{"compound": "Tl2NaBr3", "space_group": "Immm, #71", "method": "r²SCAN+SOC", "valence spin splitting [meV]": 0.00, "valence spin splitting coefficient α [eV Å]": 0.00, "conduction spin splitting [meV]": 0.00, "conduction spin splitting coefficient α [eV Å]": 0.00}